When orthorhombic IrSBr [Pmmn] is calculated with r²SCAN+rVV10, the net magnetic moment μ is 0.00 Bohr magnetons per atom. We ran DFT-PBEsol on trigonal NaVTeO6 [P3] and found that its net magnetic moment μ is 0.00 Bohr magnetons per atom. We ran DFT-PBE on perovskite strontium cerate and found that its net magnetic moment μ is 0.00 Bohr magnetons per atom. When tetragonal VCoGa8 [P4/mmm] is calculated with DFT-r2SCAN, the net magnetic moment μ is 0.00 Bohr magnetons per atom. When MgNi(OH)6 [P1] is calculated with r²SCAN+U+rVV10, the net magnetic moment μ is 0.00 Bohr magnetons per atom. When orthorhombic PaMnSi2 [Cmcm] is calculated with DFT-r2SCAN, the net magnetic moment μ is 0.00 Bohr magnetons per atom. We ran DFT-r2SCAN on cubic CsRuBr6 [F-43m] and found that its net magnetic moment μ is 0.00 Bohr magnetons per atom. When cubic sodium chlorate [P2_13] is calculated with DFT-r2SCAN, the net magnetic moment μ is 0.00 Bohr magnetons per atom. We ran DFT-r2SCAN on hexagonal Y3Co2In4 [P-6] and found that its net magnetic moment μ is 0.10 Bohr magnetons per atom. When rhombohedral Li4CaEuPb2 [R-3m] is calculated with r²SCAN+rVV10 (remark: the magnetic order is undecided), the net magnetic moment μ is 0.00 Bohr magnetons per atom. We ran DFT-r2SCAN on Ti2IrB2 [P4/mbm] and found that its net magnetic moment μ is 0.00 Bohr magnetons per atom. When NiAs-type chromium monotelluride is calculated with DFT-PBE, the net magnetic moment μ is 1.94 Bohr magnetons per atom. In the lab, it shows a saturation moment per atom of 1.2 μB. We ran DFT-r2SCAN on tetragonal ThMnSiN [P4/nmm] and found that its net magnetic moment μ is 0.00 Bohr magnetons per atom. We ran DFT-PBE on orthorhombic Sr2MnGaO5 [Ima2] and found that its net magnetic moment μ is 0.00 Bohr magnetons per atom. When monoclinic La2ThO3I3 [C2/m] is calculated with r²SCAN+rVV10, the net magnetic moment μ is 0.07 Bohr magnetons per atom. We ran DFT-r2SCAN on BaCuSi2O6 [P4/mmm] and found that its net magnetic moment μ is 0.00 Bohr magnetons per atom. We ran r²SCAN+rVV10 on trigonal Au3NbTe4 [P-3m1] (remark: the magnetic order is undecided) and found that its net magnetic moment μ is 0.00 Bohr magnetons per atom. When monoclinic Li2CoO3 [C2/m] is calculated with r²SCAN+U, the net magnetic moment μ is 0.17 Bohr magnetons per atom. When Ca2Pt9Be4B2 [P6/mmm] is calculated with DFT-PBE, the net magnetic moment μ is 0.00 Bohr magnetons per atom. When monoclinic La2CrVO6 [P2_1/c] is calculated with DFT-r2SCAN, the net magnetic moment μ is 0.10 Bohr magnetons per atom. When tetragonal BaCa2P2 [I4/mmm] is calculated with DFT-r2SCAN, the net magnetic moment μ is 0.00 Bohr magnetons per atom. When Hg3AsSe4I [P63mc] is calculated with HSE06+D3, the net magnetic moment μ is 0.00 Bohr magnetons per atom. We ran DFT-PBE on tetragonal Li2SrSiS4 [I-42m] and found that its net magnetic moment μ is 0.00 Bohr magnetons per atom. We ran BEEF-vdW on hexagonal UPtAs [P6_3/mmc] (remark: the magnetic order is undecided) and found that its net magnetic moment μ is 0.93 Bohr magnetons per atom. When SrAgBi [P63/mmc] is calculated with r²SCAN+rVV10, the net magnetic moment μ is 0.00 Bohr magnetons per atom. We ran DFT-r2SCAN on rhombohedral K2Cu3P2 [R-3m] and found that its net magnetic moment μ is 0.00 Bohr magnetons per atom. When monoclinic NaAlV3O8 [Cm] is calculated with r²SCAN+U (remark: the magnetic order is undecided), the net magnetic moment μ is 0.23 Bohr magnetons per atom. We ran r²SCAN+rVV10 on rock salt nickel oxide and found that its net magnetic moment μ is 0.00 Bohr magnetons per atom. We ran HSEsol on BaSrHg2O4 [P2/m] and found that its net magnetic moment μ is 0.00 Bohr magnetons per atom. We ran DFT-r2SCAN on hexagonal MgAuAs [P6_3mc] and found that its net magnetic moment μ is 0.00 Bohr magnetons per atom. When rhombohedral SrMnF6 [R-3m] is calculated with r²SCAN+U, the net magnetic moment μ is 0.38 Bohr magnetons per atom. We ran r²SCAN+U on tetragonal FeTiSbO6 [P4_2nm] and found that its net magnetic moment μ is 0.00 Bohr magnetons per atom.